Crystal, Space group, Case, Functional, Remark, Result
monoclinic CdZn7S6Te2, Cm, "Cd(i)⁰, cell size N_atoms = 32", r2SCAN50+SOC, -, calculated widest band gap in the vicinity of the Fermi level 3.057 eV; calculated energy of the lowest unoccupied state relative to the highest occupied state 3.057 eV
tetragonal CaZn4Ge3, P4/mmm, "V(Ge)⁰ (8-fold site), relative to the pure elements, supercell of 32 atoms", r2SCAN+D3(BJ), doubtful, E_f 0.37 eV
orthorhombic Sr5Ag2In, Fmmm, -, r2SCAN, -, unit-cell parameter a 12.17 Å; unit-cell edge length b 12.17 Å; c 15.89 Å
cubic Cs2SiH6, Fm-3m, "(110) surface, 5.9 Å thin film", N12, -, conduction band minimum below the vacuum level 1.62 eV
cubic NiAg7Al8, Pm-3m, -, LDA, doubtful: the cell and its end members may not have kept one structure, mixing enthalpy with respect to Pm-3m NiAl and Pm-3m AgAl 10.89 meV/atom
triclinic Ir4Pt4Cu5Ni, P1, -, r2SCAN, -, "near-Fermi-level density of states (DOS, window half-width ≈ 0.4 eV) 0.959 states/eV per atom; mixing enthalpy with respect to C2/m Ir2Pt2Cu3 and C2/m Ir2Pt2Ni3 6.951 meV/atom"
orthorhombic AuAg4Sn, Amm2, "(010) surface, 9.2 Å thin film", PBEsol, -, "near-Fermi-level density of states (DOS, window half-width ≈ 0.2 eV) 0.355 states/eV per atom"
tetragonal Fe3Pt, I4/mmm, -, r2SCAN, without LO-TO splitting, highest-frequency Γ mode without LO–TO splitting 286 cm⁻¹
trigonal Ru3Co6Cu5, P3m1, "Au(Ru) (site 2 of 3), dopant: Au, 11.1%", r2SCAN, -, "near-Fermi-level density of states (DOS, window half-width ≈ 0.4 eV) 0.764 states/eV per atom; electron spin polarization in an energy window around E_F -22.09 %; largest local spin magnetic moment μ_spin 1.951 μ_B"
Mg4SeTe3, R3m, "Br substituting for Se, 1 in 4", r2SCAN, "doubtful: the moment doesn't fit the electron count, so bands are partly filled on this k-mesh", net spin magnetization integrated over the cell 0.555 μ_B; largest local spin magnetic moment μ_spin 0.019 μ_B
rhombohedral Ba3Cr2S6, R-3c, -, PBEsol+DMFT, not the ground state, largest screened d-shell local moment in the paramagnetic phase 3.173 μ_B; max. instantaneous d moment 3.376 μ_B
orthorhombic Co2C, Pnnm, "Bi(Co), 1 out of 16", SOGGA, -, "near-Fermi-level density of states (DOS, window half-width ≈ 0.4 eV) 0.934 states/eV per atom"
tetragonal ZrRh5Si, P4/mmm, "Ag(Rh) (11-fold site), 1 out of 20", r2SCAN, -, "near-Fermi-level density of states (DOS, window half-width ≈ 0.4 eV) 0.769 states/eV per atom"
In2TiO3, Pnma, "(100) surface, 17.9 Å film", r2SCAN, -, mean nearest-neighbour distance 2.005 Å; slab thickness d between the centres of the outermost atoms 18.51 Å; minimum nearest-neighbour distance 1.786 Å
Nb3B2, P4/mbm, "Ti substituting for Nb (6-fold site), 1 in 18", PET-MAD-S 1.6 (machine-learned potential), -, energy of substitution -0.02 eV
cubic TiCoNiCu, F-43m, "Pt(Ni), 1 out of 8", r2SCAN, -, "near-Fermi-level density of states (DOS, window half-width ≈ 0.4 eV) 0.537 states/eV per atom"
tetragonal MnFe3Ni, I4mm, -, r2SCAN, doubtful, V/N 12.1 Å³/atom
rhombohedral CaBi2S4, R-3m, -, HISS, -, effective mass of electrons 0.32 m_0
monoclinic Co2Sb2TeS, P21, -, PBEsol+DMFT, -, calculated band gap 0.00 eV
orthorhombic Co2Pt6Ni, Fmmm, "(010) surface, 11.2 Å thin film", PBEsol, -, "near-Fermi-level density of states (DOS, window half-width ≈ 0.2 eV) 1.053 states/eV per atom; electron spin polarization in an energy window around E_F -42.18 %; largest local spin magnetic moment μ_spin 2.035 μ_B"
monoclinic Mg3Lu2ScN3O3, C2/m, -, HLE16, -, hole effective mass (harmonic mean over directions) 0.394 m_0
cubic ZrNbW4, F-43m, "V(W)⁰, cell size N_atoms = 24", LDA, -, "near-Fermi-level density of states (DOS, window half-width ≈ 0.4 eV) 0.688 states/eV per atom"
rhombohedral Pb2Ta15O32, R-3, -, PBEsol, -, V/N 12.6 Å³/atom
triclinic In4Ga2P3Sb3, P1, "Ge(In) (site 2 of 2), 1 out of 8", MACE-MPA-0+D3(BJ) (machine-learned potential), -, energy of substitution 0.78 eV
trigonal BeHg2Te3, P3m1, "V(Hg)⁰ (site 1 of 4), relative to the pure elements, supercell of 36 atoms", PBEsol+D3(BJ), doubtful: it includes the strain energy of another functional's geometry, E_f 1.28 eV
cubic BaPdP, P213, "S(P), 1 out of 16", HSE06, -, "near-Fermi-level density of states (DOS, window half-width ≈ 0.4 eV) 0.335 states/eV per atom"
cubic MoFe2Al, Fm-3m, "(110) surface, 10.2 Å thin film", r2SCAN, not the ground state; doubtful: it includes the strain energy of another functional's geometry, surface energy 2.60 J/m²
rhombohedral ScAlCl6, R3, "nanosheet, 1 ML", r2SCAN+D3(BJ), -, ionization energy 8.39 eV
tetragonal GeO2, I-4, "N(O) (site 2 of 2), 1 out of 24", PBEsol, -, energy of substitution 4.72 eV
trigonal Nb2W2MoC5, P3m1, -, r2SCAN, -, "near-Fermi-level density of states (DOS, window half-width ≈ 0.4 eV) 0.407 states/eV per atom"
orthorhombic Mg15BeC32, Immm, -, HISS, -, calculated widest band gap in the vicinity of the Fermi level 4.261 eV; calculated energy of the lowest unoccupied state relative to the highest occupied state 4.261 eV
tetragonal CsTlSe2, I4/mcm, -, r2SCAN, -, V/N 34.9 Å³/atom